According to ωB97M(2)//PBE0-D3(BJ), the gas-phase reaction [InFCl2]2 → 2 InFCl2 has a dissociation enthalpy at 298 K of 197.4 kJ/mol.
At the CCSD(T)//PBE0-D3(BJ) level, the gas-phase reaction [Ba(OH)2]2 → 2 Ba(OH)2 (remark: not checked against measurements) shows a dissociation enthalpy at 298 K of 220.4 kJ/mol.
At the r2SCAN-D4//PBE0-D3(BJ) level, the gas-phase reaction [PbBr2]2 → 2 PbBr2 (remark: not checked against measurements) shows a dissociation enthalpy at 298 K of 118.7 kJ/mol.
At the ωB97M(2)//PBE0-D3(BJ) level, the gas-phase reaction [Bi(OtBu)3]2 → 2 Bi(OtBu)3 (remark: not checked against measurements) shows a dissociation enthalpy at 298 K of 65.9 kJ/mol.
At the ωB97M-V//PBE0-D3(BJ) level, the gas-phase reaction [Zr(nPr)4]2 → 2 Zr(nPr)4 (remark: not checked against measurements) shows a dissociation enthalpy at 298 K of 73.7 kJ/mol, a Gibbs energy of reaction at 298 K and 1 bar of 0.0 kJ/mol, a Gibbs energy of reaction at 500 K and 1 bar of -49 kJ/mol and a Gibbs energy of reaction at 700 K and 1 bar of -98 kJ/mol.
At the r2SCAN-D4//PBE0-D3(BJ) level, the gas-phase reaction [Al(NH2)3]2 → 2 Al(NH2)3 (remark: not checked against measurements; a structure keeps a stray imaginary mode) shows a dissociation enthalpy at 298 K of 217.0 kJ/mol.
According to ωB97M(2)//PBE0-D3(BJ), the gas-phase reaction [Cd(NEtMe)2]2 → 2 Cd(NEtMe)2 (remark: not checked against measurements) has a dissociation enthalpy at 298 K of 152.1 kJ/mol.
At the r2SCAN-D4//PBE0-D3(BJ) level, the gas-phase reaction [AgI]2 → 2 AgI (remark: not checked against measurements) shows a dissociation enthalpy at 298 K of 197.1 kJ/mol.
At the CCSD(T)//PBE0-D3(BJ) level, the gas-phase reaction [InMeCl2]2 → 2 InMeCl2 shows a dissociation enthalpy at 298 K of 132.0 kJ/mol.
At the ωB97M-V//PBE0-D3(BJ) level, the gas-phase reaction [LiMe]2 → 2 LiMe shows a dissociation enthalpy at 298 K of 180.0 kJ/mol, a Gibbs energy of reaction at 298 K and 1 bar of 142 kJ/mol, a Gibbs energy of reaction at 500 K and 1 bar of 114 kJ/mol and a Gibbs energy of reaction at 700 K and 1 bar of 87 kJ/mol.
At the RPBE//PBE0-D3(BJ) level, the gas-phase reaction Ta2Br10 → 2 TaBr5 (remark: not checked against measurements) shows a dissociation enthalpy at 298 K of -30.6 kJ/mol.
At the ωB97M(2)//PBE0-D3(BJ) level, the gas-phase reaction [Ba(OiPr)2]2 → 2 Ba(OiPr)2 (remark: not checked against measurements) shows a dissociation enthalpy at 298 K of 220.4 kJ/mol.
At the CCSD(T)//PBE0-D3(BJ) level, the gas-phase reaction [BeBr2]2 → 2 BeBr2 (remark: not checked against measurements) shows a dissociation enthalpy at 298 K of 97.7 kJ/mol.
According to ωB97M(2)//PBE0-D3(BJ), the gas-phase reaction [Be(OiPr)2]2 → 2 Be(OiPr)2 (remark: not checked against measurements) has a dissociation enthalpy at 298 K of 243.3 kJ/mol.
According to ωB97M(2)//PBE0-D3(BJ), the gas-phase reaction [Ga(NCO)3]2 → 2 Ga(NCO)3 (remark: not checked against measurements) has a dissociation enthalpy at 298 K of 158.7 kJ/mol.
At the ωB97M-V//PBE0-D3(BJ) level, the gas-phase reaction [InHMe2]2 → 2 InHMe2 (remark: not checked against measurements) shows a dissociation enthalpy at 298 K of 91.5 kJ/mol, a Gibbs energy of reaction at 298 K and 1 bar of 37 kJ/mol, a Gibbs energy of reaction at 500 K and 1 bar of -4 kJ/mol and a Gibbs energy of reaction at 700 K and 1 bar of -44 kJ/mol.
According to CCSD(T)//PBE0-D3(BJ), the gas-phase reaction [GaMe2Br]2 → 2 GaMe2Br has a dissociation enthalpy at 298 K of 103.5 kJ/mol.
At the r2SCAN-D4//PBE0-D3(BJ) level, the gas-phase reaction [BMe2(OMe)]2 → 2 BMe2(OMe) (remark: not checked against measurements) shows a dissociation enthalpy at 298 K of 19.3 kJ/mol.
At the CCSD(T)//PBE0-D3(BJ) level, the gas-phase reaction [AlMe2I]2 → 2 AlMe2I shows a dissociation enthalpy at 298 K of 112.6 kJ/mol.
At the PBE0-D3(BJ) level, the gas-phase reaction [W(OH)5]2 → 2 W(OH)5 (remark: not checked against measurements; a ground state's spin is unsure) shows a dissociation enthalpy at 298 K of 92.4 kJ/mol and a reaction entropy at 298 K and 1 bar of 215 J/(mol K).
At the PBE0-D3(BJ) level, the gas-phase reaction [InMe2I]2 → 2 InMe2I shows a dissociation enthalpy at 298 K of 114.8 kJ/mol and a reaction entropy at 298 K and 1 bar of 182 J/(mol K).
According to CCSD(T)//PBE0-D3(BJ), the gas-phase reaction [AlMe2(OEt)]2 → 2 AlMe2(OEt) (remark: not checked against measurements) has a dissociation enthalpy at 298 K of 252.8 kJ/mol.
At the ωB97M-V//PBE0-D3(BJ) level, the gas-phase reaction [Ga(nPr)3]2 → 2 Ga(nPr)3 shows a dissociation enthalpy at 298 K of 14.9 kJ/mol, a Gibbs energy of reaction at 298 K and 1 bar of -36 kJ/mol, a Gibbs energy of reaction at 500 K and 1 bar of -74 kJ/mol and a Gibbs energy of reaction at 700 K and 1 bar of -112 kJ/mol.
At the PBE0-D3(BJ) level, the gas-phase reaction Mo2O4Br4 → 2 MoO2Br2 (remark: not checked against measurements) shows a dissociation enthalpy at 298 K of 25.1 kJ/mol and a reaction entropy at 298 K and 1 bar of 174 J/(mol K).
According to ωB97M(2)//PBE0-D3(BJ), the gas-phase reaction [ZrEt4]2 → 2 ZrEt4 (remark: not checked against measurements) has a dissociation enthalpy at 298 K of 89.1 kJ/mol.
At the r2SCAN+rVV10//PBE0-D3(BJ) level, the gas-phase reaction Al3H3(CH3)6 → 3 AlH(CH3)2 (remark: not checked against measurements) shows a dissociation enthalpy at 298 K of 259.6 kJ/mol.
At the r2SCAN-D4//PBE0-D3(BJ) level, the gas-phase reaction [CaCl2]2 → 2 CaCl2 (remark: not checked against measurements) shows a dissociation enthalpy at 298 K of 220.9 kJ/mol.
According to r2SCAN-D4//PBE0-D3(BJ), the gas-phase reaction Mo2O4F4 → 2 MoO2F2 (remark: not checked against measurements) has a dissociation enthalpy at 298 K of 47.0 kJ/mol.
At the ωB97M(2)//PBE0-D3(BJ) level, the gas-phase reaction [AlMe2(SMe)]2 → 2 AlMe2(SMe) (remark: not checked against measurements) shows a dissociation enthalpy at 298 K of 176.9 kJ/mol.
According to r2SCAN-D4//PBE0-D3(BJ), the gas-phase reaction [InH2(NMe2)]2 → 2 InH2(NMe2) (remark: not checked against measurements) has a dissociation enthalpy at 298 K of 194.7 kJ/mol.
At the PBE0-D3(BJ) level, the gas-phase reaction [GaI3]2 → 2 GaI3 shows a dissociation enthalpy at 298 K of 81.9 kJ/mol and a reaction entropy at 298 K and 1 bar of 178 J/(mol K).
According to ωB97M-V//PBE0-D3(BJ), the gas-phase reaction Cu2I2 → 2 CuI (remark: not checked against measurements) has a dissociation enthalpy at 298 K of 223.0 kJ/mol.